compound	case	functional	remark	energy of reactive adsorption from the gas phase, negative for exothermic adsorption [eV]
MeSH adsorbed on bare Mo(110)	coverage 0.89 per nm², reacted: split into CH3S (on Mo) and H (on Mo), 1 S-H bond opened	rev-vdW-DF2	the same calculation in r2SCAN+rVV10 missed its lab check; other products may be lower	-3.24
GaMe3 adsorbed on bare rutile SnO2(110)	coverage 0.78 per nm², reacted: split into GaC2H6 (on O) and CH3 (on O), 1 Ga-C bond opened	rev-vdW-DF2//r2SCAN+rVV10	not checked against measurements; electrons probably enter the slab's conduction band, so it's sensitive to the cell and method; depends on the slab's thickness; other products may be lower	-3.42
BCl3/β-Ga2O3(010) (clean surface)	coverage 0.73 per nm², reacted: split into BCl2 (on Ga and O) and Cl (on Ga), 1 B-Cl bond opened	RPBE-D3//r2SCAN+rVV10	not checked against measurements; the surface is metastable, as it has a lower form; other products may be lower	-3.43
SiH4 on the bare tantalum (110) surface	coverage 0.81 per nm², reacted: split into SiH (on Ta) and 3 × H (on Ta), 3 Si-H bonds opened	rev-vdW-DF2	the same calculation in r2SCAN+rVV10 missed its lab check	-3.95
N2O on unpassivated InP(110)	coverage 0.68 per nm², reacted: split into N2 (unbound) and O (on P), 1 N-O bond opened	rev-vdW-DF2//r2SCAN+rVV10	the same calculation in r2SCAN+rVV10 missed its lab check; other products may be lower	-2.27
Si(OEt)4 adsorbed on bare rutile TiO2(110)	coverage 0.87 per nm², reacted: split into SiC6H15O3 (on O and Ti) and C2H5O (on Ti), 1 Si-O bond opened	r2SCAN+rVV10	not checked against measurements; depends on the slab's thickness; other products may be lower	-2.82
NO on amorphous SiO2 with 4.1 Si-CH3 groups/nm²	coverage 0.69 per nm², reacted: CH3NO (with CH3 from the surface, on Si)	HSE06-D3//r2SCAN+rVV10	not checked against measurements; one small patch, and a learned potential made the glass; other products may be lower	-0.83
HCHO adsorbed on silicon (100)-(2×1) with one OH and one H on every dimer, the OH groups lined up on the same side of the row	coverage 0.85 per nm², reacted: its O on 1 Si, its C on 1 Si, inserted into a surface bond, and in the surface 1 Si-Si bond opened	HSE06-D3//r2SCAN+rVV10	not checked against measurements; other products may be lower	-1.99
SiHCl3 on the bare iridium (111) surface	coverage 0.98 per nm², reacted: split into SiCl2 (on Ir), H (on Ir) and Cl (on Ir), 1 Si-H and 1 Si-Cl bonds opened	r2SCAN+rVV10	this method missed its lab check; other products may be lower	-2.79
adsorbed B2H6 on the distorted bare c-TaN(100) surface	coverage 0.65 per nm², reacted: 1 of its B on 1 N and 1 Ta, 2 of its H on 1 Ta, 1 of its B on 1 Ta, rearranged, and in the adsorbate 1 B-H bond opened	RPBE	the same calculation in r2SCAN+rVV10 missed its lab check; the thin slab distorts; the surface is metastable, as it has a lower form; other products may be lower	-0.93
SiMe2Cl2 adsorbed on bare Ge(100), with buckled dimers (p(2×2))	coverage 0.78 per nm², reacted: split into SiC2H6Cl (on Ge) and Cl (on Ge), 1 Si-Cl bond opened	HSE06-D3//r2SCAN+rVV10	the same calculation in r2SCAN+rVV10 missed its lab check; other products may be lower	-1.82
WCl6 adsorbed on the amorphous HfO2 surface carrying 6.7 OH per square nanometre	coverage 0.84 per nm², reacted: split into WCl5 (on Hf and O) and Cl (on Hf), 1 W-Cl bond opened	ωB97M-V//r2SCAN+rVV10	not checked against measurements; one small patch, and a learned potential made the glass; other products may be lower	-3.18
HF on unpassivated GaN(10-10)	coverage 1.01 per nm², reacted: split into F (on Ga) and H (on N), 1 F-H bond opened	r2SCAN+rVV10	not checked against measurements	-2.81
EtOH adsorbed on hydroxylated bixbyite Y2O3(111), with 3.1 bridging OH per nm²	coverage 0.52 per nm², reacted: split into C2H5O (on Y) and H (on O), 1 O-H bond opened	rev-vdW-DF2//r2SCAN+rVV10	not checked against measurements; other products may be lower	-1.32
trifluoroacetylacetone (enol) adsorbed on Si0.5Ge0.5(100)-(2×1), with one H on each dimer atom	coverage 0.82 per nm², reacted: C5H6O2F3 (with H from the surface, on Si)	r2SCAN+rVV10	not checked against measurements; one random arrangement of the alloy; other products may be lower	-1.24
NH3 on AlN(0001) terminated by a 3:1 mix of OH and H2O on the top Al atoms	coverage 1.00 per nm², reacted: NH4 (with H from the surface, unbound)	RPBE-D3//r2SCAN+rVV10	not checked against measurements; the slab has an unscreened polarization field; the surface is metastable, as it has a lower form; other products may be lower	-0.75
adsorbed SnCl4 on the NH-terminated TiN(111) surface, with NH groups occupying all of the next N positions	coverage 1.08 per nm², reacted: split into SnCl3 (unbound) and Cl (on Ti), 1 Sn-Cl bond opened	rev-vdW-DF2	not checked against measurements; an idealized termination; other products may be lower	-2.12
HF adsorbate on hydroxylated monoclinic ZrO2(-111) with surface densities of 2.3 nm⁻² terminal OH, 2.3 nm⁻² bridging OH and 2.3 nm⁻² H2O	coverage 0.75 per nm², reacted: split into F (on Zr) and H (on O), 1 F-H bond opened	RPBE-D3//r2SCAN+rVV10	not checked against measurements; other products may be lower	-1.42
Zr(NMe2)4 adsorbed on β-Si3N4(0001) with 6.0 F and 6.0 NH per nm²	coverage 0.67 per nm², reacted: split into ZrC6H18N3F (with F from the surface, unbound) and C2H6N (on Si), 1 Zr-N bond opened	RPBE-D3//r2SCAN+rVV10	not checked against measurements; other products may be lower	-1.38
SiMe3Cl adsorbed on bare hexagonal La2O3(0001)	coverage 0.83 per nm², reacted: split into SiC3H9 (on O) and Cl (on La), 1 Si-Cl bond opened	RPBE-D3//r2SCAN+rVV10	not checked against measurements; other products may be lower	-1.76
acetic acid adsorbed on hydroxylated wurtzite ZnO(0001), with 5.6 bridging OH per nm²	coverage 0.92 per nm², reacted: split into C2H3O2 (on Zn) and H (on O), 1 O-H bond opened	ωB97M-V//r2SCAN+rVV10	not checked against measurements; the slab has an unscreened polarization field; other products may be lower	-2.13
SOCl2 on the bare rhodium (111) surface	coverage 1.01 per nm², reacted: split into SO (on Rh) and 2 × Cl (on Rh), 2 S-Cl bonds opened	r2SCAN+rVV10	this method missed its lab check; other products may be lower	-6.22
SiHCl3 adsorbed on W(110), with half a layer of O in threefold hollows (2×1)	coverage 0.88 per nm², reacted: split into SiHCl2 (on O) and Cl (on W), 1 Si-Cl bond opened	vdW-DF2	not checked against measurements; other products may be lower	-1.09
SiCl4 on the bare palladium (111) surface	coverage 0.95 per nm², reacted: split into SiCl3 (on Pd) and Cl (on Pd), 1 Si-Cl bond opened	vdW-DF2	the same calculation in r2SCAN+rVV10 missed its lab check; other products may be lower	-1.00
GaEt3 adsorbed on bare RuAl(110)	coverage 1.00 per nm², reacted: split into GaC2H5 (on Al and Ru) and 2 × C2H5 (on Ru), 2 Ga-C bonds opened	rev-vdW-DF2	the same calculation in r2SCAN+rVV10 missed its lab check; other products may be lower	-3.36
HBr adsorbed on the clean NiSi(010) surface, indexed in the Pnma setting with b shortest	coverage 0.89 per nm², reacted: split into Br (on Si) and H (on Si), 1 Br-H bond opened	vdW-DF2	not checked against measurements; the thin slab distorts; the surface is metastable, as it has a lower form; other products may be lower	-1.81
F2 adsorbate on a clean TiSi2(001) substrate (C54 phase)	coverage 0.64 per nm², reacted: split into 2 × F (on Ti), 1 F-F bond opened	rev-vdW-DF2	not checked against measurements; the thin slab distorts; the surface is metastable, as it has a lower form	-9.31
O3 adsorbed on a-Si2N2O (1.7 NH2 nm⁻², 3.4 OH nm⁻², 3.4 NH nm⁻²)	coverage 0.85 per nm², reacted: split into O2 (on Si) and NOH2 (with NH2 from the surface, unbound), 1 O-O bond opened	r2SCAN+rVV10	not checked against measurements; one small patch, and a learned potential made the glass; the surface is metastable, as it has a lower form; other products may be lower	-1.77
(benzene)(1,3-cyclohexadiene)ruthenium adsorbed on bare RuO2(110)	coverage 0.85 per nm², reacted: 1 of its C on 1 O, rearranged, and in the adsorbate 1 C-H bond opened and 1 Ru-H bond formed	r2SCAN+rVV10	this method missed its lab check; the slab's magnetism is unchecked; the slab's magnetism is probably much exaggerated; other products may be lower	-1.86
SiH2(NEt2)2 adsorbed on bare Ru(0001)	coverage 0.63 per nm², reacted: split into SiC8H20N2 (on Ru) and 2 × H (on Ru), 2 Si-H bonds opened	r2SCAN+rVV10	this method missed its lab check; other products may be lower	-4.45